DFT results

According to HSE06+BSE, Mg2Zn2S2TeSe (space group Pm) has a median optical excitation energy of 5.362 eV.

At the r²SCAN level, Lu2O3 (space group Cmcm) (-2% biaxial strain in the (010) plane) shows a median optical excitation energy of 9.620 eV, a strain-induced change in total energy of 12.01 meV atom⁻¹ and an avg. in-plane stress (+ = tension) of -7.365 GPa.

According to r²SCAN, BaPbAl4Se4Te4 (space group C222) (keeping the BaCaAl4Se4Te4 lattice) has a median optical excitation energy of 5.012 eV.

According to rev-vdW-DF2, SnS2O8 (space group C2/m) has a median optical excitation energy of 10.19 eV.

At the mBJ level, LuHfNO2 (space group Imma) shows a median optical excitation energy of 8.697 eV.

At the r²SCAN level, RbLiGeF6 (space group P312) ((11-20) in-plane biaxial strain of +3%) shows a median optical excitation energy of 16.75 eV, a strain-induced change in total energy of 3.221 meV atom⁻¹ and an avg. in-plane stress (+ = tension) of 1.497 GPa.

At the r²SCAN level, chalcopyrite CuGaSe2 (biaxially strained by +1.6% in the (110) plane, cell otherwise fixed) shows a median optical excitation energy of 3.954 eV, a strain-induced change in total energy of 5.417 meV atom⁻¹ and an avg. in-plane stress (+ = tension) of 2.467 GPa.

At the r²SCAN level, SrPbMgH6 (space group P3m1) (+1.2% shear deformation between [0001] and [1-100]) shows a median optical excitation energy of 4.795 eV, a strain-induced change in total energy of 0.113 meV atom⁻¹ and a shear component of the stress tensor of 0.257 GPa.

According to r²SCAN, ZnO (space group P3m1) (remark: doubtful: two programs disagree under PBEsol) has a median optical excitation energy of 7.958 eV.

At the r²SCAN level, Sr2AgO2Cl (space group R-3m) shows a median optical excitation energy of 8.084 eV.

At the HSE06+BSE level, AlBiO3 (space group C2/m) ((001) in-plane biaxial strain of +1%) shows a median optical excitation energy of 6.395 eV.

According to GGA-PBEsol, stannite-type Cu2ZnGeS4 (+3% shear deformation between [001] and [100]) has a median optical excitation energy of 4.246 eV, a strain-induced change in total energy of 2.567 meV atom⁻¹ and a shear component of the stress tensor of 1.501 GPa.

According to GGA-PBEsol, Ti2PtNiSi2 (space group R3m) (+1.2% [11-20] uniaxial strain) has a median optical excitation energy of 2.650 eV, a strain-induced change in total energy of 1.392 meV atom⁻¹ and a uniaxial normal stress (compression negative) of 2.571 GPa.

According to r²SCAN, Sb2O3 (space group P63mc) (at 12 gigapascals) has a median optical excitation energy of 5.186 eV.

According to DD-RSH-CAM, Cd2MgWO6 (space group P21/c) has a median optical excitation energy of 8.649 eV.

At the mBJ level, CaZrO3 (space group P4/mbm) shows a median optical excitation energy of 9.054 eV.

According to TM, TlGaCl6 (space group C2) has a median optical excitation energy of 7.976 eV.

According to GGA-PBEsol, paratellurite (TeO2) has a median optical excitation energy of 5.526 eV.

At the GW (G₀W₀@HSE06) level, SiC2N4 (space group Pn-3m) (+3.6% biaxial strain in the (111) plane, other dimensions held) shows a median optical excitation energy of 9.780 eV.

According to r²SCAN, InGaB2As4 (space group Cm) (at 10 gigapascals) has a median optical excitation energy of 4.647 eV.

According to HSE06+BSE, MgTe (space group P42/mnm) (-1% [100] uniaxial strain) has a median optical excitation energy of 4.382 eV.

According to PBE0-1/3, NaBe2Zn2P3 (space group R-3m) (R-3m-type order, 100% pairs of dissimilar atoms) has a median optical excitation energy of 6.437 eV.

At the mBJ level, Mg3BN3 (space group P4/mmm) (-1% biaxial strain in the (001) plane) shows a median optical excitation energy of 9.022 eV.

According to MN15-L, LiAg2Cl3 (space group Fmmm) has a median optical excitation energy of 9.206 eV.

According to TASK, MgHg2S3 (space group Cc) has a median optical excitation energy of 5.932 eV.

At the M11-L level, Ga4Al4P5As3 (space group Pmm2) shows a median optical excitation energy of 4.776 eV.

According to GGA-PBEsol, Ag2CuPS4 (space group I-42m) has a median optical excitation energy of 3.913 eV and an orientationally averaged effective hole mass (harmonic average) of 1.073 m_0.

At the rev-vdW-DF2 level, Zr2SOH2Br2 (space group Pm) (+1.2% shear deformation between [100] and [010]) shows a median optical excitation energy of 5.378 eV, a strain-induced change in total energy of 0.520 meV atom⁻¹ and a shear component of the stress tensor of 0.818 GPa.

At the LDA level, PbGe3Te4 (space group R3m) shows a median optical excitation energy of 1.981 eV.

According to r2SCAN+rVV10, As4Se2S3 (space group C2/c) (-1.2% uniaxial strain along [100]) has a median optical excitation energy of 3.970 eV.

At the SCAN+rVV10 level, hexagonal beta-CuCNS shows a median optical excitation energy of 5.504 eV.

At the r²SCAN level, LaNa3Te3 (space group R-3) shows a median optical excitation energy of 4.924 eV.